r2SCAN predicts that trigonal ordered LiVSe1.5S0.5 [P3m1] has a nearest neighbours (V–S) of 2.46 Å, a nearest neighbours (V–Se) of 2.54 Å, a nearest neighbours (Li–S) of 2.58 Å and a nearest neighbours (Li–Se) of 2.66 Å.